Formula	Space group	Case	Functional	Calculated minimum vertical band gap [eV]
Zn₄SSe₃	No. 156	-1.5% (0001) biaxial strain, out-of-plane dimension fixed	evGW@r2SCAN	3.165